Calculated properties

EuHfGe2O7 (C2) was studied in DFT-r2SCAN, where its site moments (Eu) equals 6.66 μB. Europium-151 Mössbauer spectra of tetragonal europium titanate was studied in DFT-r2SCAN, where its isomer shift against EuF3 (Eu) equals -10.6 mm/s, its quadrupole coupling (Eu) equals -13.04 mm/s, its field gradient Vzz (Eu) equals -10.4 ×10²¹ V/m² and its field gradient's asymmetry (Eu) equals 0.00. Within DFT-r2SCAN, AgAu4Ga2 (C2/m) is found to have an electrons per atom (filled shells, Ag 4d) of 9.9, a band centre from the Fermi level (filled shells, Ag 4d) of -4.54 eV, an electrons per atom (filled shells, Au 5d) of 9.7, a band centre from the Fermi level (filled shells, Au 5d) of -4.69 eV, an electrons per atom (filled shells, Ga 4s) of 1.3 and a band centre from the Fermi level (filled shells, Ga 4s) of -6.83 eV. rhombohedral MgRh₄Zn₂Sn (R3̄m) was studied in DFT-r2SCAN, where its width of hyperbolic range equals 0.00 eV and its mean interband ε2 from 800 to 2500 nm equals 18. Within DFT-r2SCAN, Pr3GeO5(PO4) (P21/c) is found to have a shear modulus of 54.6 GPa, a Young's modulus of 140 GPa, a Poisson ratio of 0.29, a density of 5.70 g/cm³, a hydrostatic bulk modulus of 105 GPa and a universal anisotropy index of 0.65. Within r²SCAN+rVV10 shifted to the HSE06 gap, C12H14O7 (P21) is found to have a refractive index at 589 nm (at 30° from a) of 1.60, a refractive index at 589 nm (along b) of 1.62 and a refractive index at 589 nm (at 30° from c) of 1.68. triclinic C₁₈H₂₀N₂Se₂ (P1̄) was studied in r²SCAN+rVV10, where its elastic constant (C44) equals 6.9 GPa, its elastic constant (C55) equals 10.8 GPa, its elastic constant (C66) equals 5.8 GPa, its elastic constant (C14) equals 4.0 GPa, its elastic constant (C15) equals -3.5 GPa and its elastic constant (C16) equals -3.3 GPa. Within DFT-HSE06, Zn2PdO4 (Imma) is found to have a calculated band gap of 1.52 eV. Within DFT-r2SCAN, Zr2RhPt9 (P4/mmm) is found to have an energy of formation of -0.72 eV per atom. Within DFT-r2SCAN, trigonal HfVGaN (P3̄m1) is found to have a field gradient Vzz (Hf) of 6.52 ×10²¹ V/m², a field gradient's asymmetry (Hf) of 0.00, a quadrupole coupling size (Hf) of 532 MHz, a highest NQR line (Hf) of 114 MHz, a field gradient Vzz (V) of 1.00 ×10²¹ V/m² and a field gradient's asymmetry (V) of 0.00. Within DFT-r2SCAN, monoclinic YMg₁₄Zr (Pm) is found to have a volume of 23.3 Å³ per atom. schafarzikite-type MnSb₂O₄ was studied in r²SCAN+U, where its quadrupole coupling size (Sb) equals 501 MHz and its highest NQR line (Sb) equals 150 MHz. Within r²SCAN+rVV10, monoclinic Tl₂PuI₄Br₂ (C2/m) is found to have a hole mass (along b) of 0.40 m_e, a hole mass (at 12° from the normal to the ab plane) of 6.8 m_e and a hole mass (at 12° from a) of 13 m_e. Within DFT-r2SCAN, orthorhombic LaYGaAl (Amm2) is found to have a colour CIELAB (L*) of 75, a colour CIELAB (a*) of 0.00, a colour CIELAB (b*) of -2 and a colour CIELAB (C*) of 2. triclinic C₅H₉Al₃FN₂O₁₂P₃ (P1̄) was studied in DFT-HSE06, where its calculated least direct gap equals 5.86 eV and its calculated band gap with spin-orbit coupling equals 5.85 eV. Within DFT-r2SCAN, orthorhombic NaTi₂N₃ (Cmcm) is found to have a field gradient Vzz (Na) of -1.90 ×10²¹ V/m², a field gradient's asymmetry (Na) of 0.64, a quadrupole coupling size (Na) of 4.78 MHz, a highest NQR line (Na) of 2.55 MHz, a field gradient Vzz (Ti) of 2.62 ×10²¹ V/m² and a field gradient's asymmetry (Ti) of 0.30. orthorhombic SrZr₄N₆ (Cmcm) was studied in DFT-r2SCAN, where its elastic constant (C11) equals 419 GPa, its elastic constant (C12) equals 86.7 GPa, its elastic constant (C13) equals 99.5 GPa, its elastic constant (C22) equals 376 GPa, its elastic constant (C23) equals 127 GPa and its elastic constant (C33) equals 269 GPa. Within r²SCAN+rVV10, orthorhombic Bi₃Sb (Pmm2) is found to have a density of 9.06 g/cm³. SbO(AsO4) (P212121) was studied in r²SCAN shifted to the HSE06 gap, where its refractive index at 589 nm (along a) equals 1.77, its refractive index at 589 nm (along b) equals 1.79 and its refractive index at 589 nm (along c) equals 1.76. rhombohedral CsRbGa₂H₈ (R3̄m) was studied in DFT-r2SCAN, where its nearest neighbours (Ga–H) equals 1.58 Å, its nearest neighbours (Rb–H) equals 3.17 Å and its nearest neighbours (Cs–H) equals 3.19 Å. monoclinic Li₄PtRhO₆ (C2) was studied in DFT-r2SCAN, where its calculated band gap equals 0.25 eV. Within DFT-r2SCAN, CaNi4B4 (P42/n) is found to have an elastic constant (C16) of 22.3 GPa. Within r²SCAN + spin-orbit coupling, monoclinic NH₄La(C₂O₄)₂ (P2₁/c) is found to have a valence spin splitting of 0.00 meV, a valence spin splitting coefficient α of 0.00 eV Å, a conduction spin splitting of 0.00 meV and a conduction spin splitting coefficient α of 0.00 eV Å. MgInGaSe4 (I-4) was studied in r²SCAN+rVV10 shifted to the HSE06 gap, where its refractive index at long wavelengths equals 2.48, its electronic permittivity equals 6.15, its refractive index at 589 nm equals 2.68, its birefringence at long wavelengths equals 0.012, its birefringence at 589 nm equals 0.017 and its onset of direct absorption at 1 per μm equals 2.54 eV. tetragonal SrPtZn (P4/nmm) was studied in DFT-r2SCAN, where its volume equals 22.8 Å³ per atom. Within DFT-r2SCAN, Ca2PdPtZn (Imm2) is found to have an elastic constant (C11) of 136 GPa, an elastic constant (C12) of 45.8 GPa, an elastic constant (C13) of 75.2 GPa, an elastic constant (C22) of 109 GPa, an elastic constant (C23) of 40.0 GPa and an elastic constant (C33) of 149 GPa. Within DFT-r2SCAN, monoclinic La₃In₄Al₂ (C2/m) is found to have an absorption of a small sphere in water (400 to 700 nm) of 16 μm²/μm³ and an absorption of a small sphere in water (700 to 1350 nm) of 4.3 μm²/μm³. monoclinic Co₂P₂O₇ (cobalt pyrophosphate) (P2₁/c) was studied in r²SCAN+U, where its mean Bader basin volume (Co) equals 9.8 Å³, its mean Bader basin volume (P) equals 2.6 Å³ and its mean Bader basin volume (O) equals 13.4 Å³. monoclinic K₂CdPH (P2₁/m) was studied in DFT-r2SCAN, where its energy of formation equals -0.41 eV per atom. Within r²SCAN+rVV10, triclinic C₁₂H₁₄Cl₂N₂O₈ (P1̄) is found to have an elastic constant (C44) of 4.3 GPa, an elastic constant (C55) of 11.0 GPa, an elastic constant (C66) of 7.3 GPa, an elastic constant (C14) of -1.1 GPa, an elastic constant (C15) of -0.6 GPa and an elastic constant (C16) of -2.7 GPa. Within DFT-r2SCAN, CrCo5Ir6 (Immm) is found to have a states at the Fermi level per eV per atom of its element (Cr 3d) of 0.56, a states at the Fermi level per eV per atom of its element (Co 3d) of 1.22 and a states at the Fermi level per eV per atom of its element (Ir 5d) of 0.83. Within DFT-r2SCAN, orthorhombic SrPd₂Al₃ (Cmcm) is found to have a quadrupole coupling size (Pd) of 101 MHz and a highest NQR line (Pd) of 29.5 MHz.